DFT results

interstitial hydrogen in amorphous indium zinc oxide (In:Zn = 2:1) by HISS (remark: a learned potential made the glass; not checked against measurements; some of its traps are shallow in r2SCAN, and may ionise in a larger cell) -> SD over samples of the (+1/-1) charge-transition level between the most stable sites of each charge 0.14 eV
interstitial H in amorphous In-Ga-Zn oxide (In:Ga:Zn = 2:1:2) by r2SCAN (remark: a learned potential made the glass; not checked against measurements; the RPA puts such levels lower in energy; some of its traps are shallow in r2SCAN, and may ionise in a larger cell) -> SD over samples of the (+1/-1) charge-transition level between the most stable sites of each charge 0.14 eV
H at an interstitial site in amorphous In-Ga-Zn oxide (In:Ga:Zn = 2:3:1 at. ratio) by HSE06 (relaxed in HSE06) (remark: a learned potential made the glass; not checked against measurements; the RPA puts such levels lower in energy) -> standard deviation across samples of the (+1/-1) charge transition level, using the most stable site for each charge state (hydride only for charge -1) 0.09 eV
interstitial hydrogen in amorphous gallium zinc oxide (Ga:Zn = 5:1) by HSE06 (relaxed in HSE06) (remark: a learned potential made the glass; not checked against measurements; the RPA puts such levels lower in energy) -> standard deviation across samples of the (+1/-1) charge transition level, using the most stable site for each charge state (hydride only for charge -1) 0.13 eV, SD over samples of the (+1/-1) charge-transition level between the most stable sites of each charge 0.16 eV
interstitial hydrogen in amorphous indium zinc oxide (In:Zn = 5:1) by DD-PBE0 (remark: a learned potential made the glass; not checked against measurements; some of its traps are shallow in r2SCAN, and may ionise in a larger cell) -> SD over samples of the (+1/-1) charge-transition level between the most stable sites of each charge 0.24 eV
an O vacancy in amorphous In-Ga oxide (In:Ga = 1:5) by r2SCAN (remark: a learned potential made the glass; not checked against measurements; the RPA puts such levels lower in energy) -> SD over samples of the (+2/0) charge-transition level between the most stable sites of each charge 0.11 eV
interstitial H in amorphous In-Ga oxide (In:Ga = 1:1) by HSE06 (relaxed in HSE06) (remark: a learned potential made the glass; not checked against measurements; the RPA puts such levels lower in energy; some of its traps are shallow in r2SCAN, and may ionise in a larger cell) -> SD over samples of the (+1/-1) charge-transition level between the most stable sites of each charge 0.20 eV
H at an interstitial site in amorphous In-Ga-Zn oxide (In:Ga:Zn = 3:1:2 at. ratio) by DD-PBE0 (remark: a learned potential made the glass; not checked against measurements; some of its traps are shallow in r2SCAN, and may ionise in a larger cell) -> SD over samples of the (+1/-1) charge-transition level between the most stable sites of each charge 0.14 eV
interstitial hydrogen in amorphous indium gallium oxide (In:Ga = 3:1) by DD-PBE0 (remark: a learned potential made the glass; not checked against measurements; some of its traps are shallow in r2SCAN, and may ionise in a larger cell) -> SD over samples of the (+1/-1) charge-transition level between the most stable sites of each charge 0.13 eV
H at an interstitial site in amorphous In-Ga-Zn oxide (In:Ga:Zn = 3:2:1 at. ratio) by r2SCAN (remark: a learned potential made the glass; not checked against measurements; the RPA puts such levels lower in energy) -> standard deviation across samples of the (+1/-1) charge transition level, using the most stable site for each charge state (hydride only for charge -1) 0.14 eV
an O vacancy in amorphous In-Ga-Zn oxide (In:Ga:Zn = 4:2:3) by HSE06 (remark: a learned potential made the glass; not checked against measurements; the RPA puts such levels lower in energy) -> SD over samples of the (+2/0) charge-transition level between the most stable sites of each charge 0.10 eV
H at an interstitial site in amorphous In-Ga-Zn oxide (In:Ga:Zn = 2:1:3 at. ratio) by r2SCAN (remark: a learned potential made the glass; not checked against measurements; the RPA puts such levels lower in energy; some of its traps are shallow in r2SCAN, and may ionise in a larger cell) -> SD over samples of the (+1/-1) charge-transition level between the most stable sites of each charge 0.27 eV